Computed values

Q: What does MS1 give for PdPt2As2 in R-3m, rhombohedral?
A: The E_f is -0.41 eV/atom.